Computed values

Task: estimate the DFT (r2SCAN) result for In$_3$Bi$_3$TeSe$_5$ in #8.
Answer: formation energy -0.4 eV per atom

Q: What does r2SCAN-L give for Sc$_4$Ag$_2$ZnCd in #12 (remark: doubtful: it includes the strain energy of another functional's geometry)?
A: The formation energy is -0.3 eV per atom.

Task: estimate the DFT (r2SCAN) result for a free-standing 2D crystal of CdSnSCl2 in #63 (1-layer-thick film) (remark: doubtful: it includes the strain energy of another functional's geometry).
Answer: formation energy -1.0 eV per atom

Q: What does DFT (r2SCAN) give for CuIn5 in I4/mcm?
A: The formation energy is 0.0 eV per atom.

Q: What does MACE-MPA-0 (machine-learned potential) give for ordered InAs$_{0.4}$Sb$_{0.6}$ in #12?
A: The formation energy is 0.0 eV per atom.

Task: estimate the PET-MAD-S 1.6 (machine-learned potential) result for InGaGe$_2$Te$_6$ in #149 (remark: doubtful: it includes the strain energy of another functional's geometry).
Answer: formation energy -0.2 eV per atom

Q: What does MACE-MPA-0 (machine-learned potential) give for a sheet of CoSBr in #12 (layer count 1) (remark: doubtful: it includes the strain energy of another functional's geometry)?
A: The formation energy is -0.5 eV per atom.

Task: estimate the SCAN+rVV10 result for Sr$_2$NiF$_6$ in #164.
Answer: formation energy -3.6 eV per atom